Computed values

[PBE0-1/3] orthorhombic Li2GeSSe2 (Cmc2_1, No. 36) (remark: without LO-TO splitting): highest Γ-point phonon frequency = 371 cm^-1
[OFR2] tetragonal MgHf2Sn (P4/mmm, No. 123): cell volume per atom = 20.7 Å3/atom